Computed values

| Crystal | Space group | System | Functional | Computed electronic band gap [eV] |
|---|---|---|---|---|
| (110)-oriented Zr4CN3 surface | P4/mmm | 11.5 Å film | HSEsol | 0.00 |